## Pd9Zn10 (Immm, orthorhombic)
r²SCAN results
shear elastic modulus: 57 GPa
Young's modulus E: 152 GPa

## CH2O2F2·HF (P-1)
BSE on r2SCAN results
X-ray linear dichroism (XLD) at the carbon K edge: 30.50 Mb
BSE depth of the lowest-energy C K-edge XAS peak below the CBM: 5.1 eV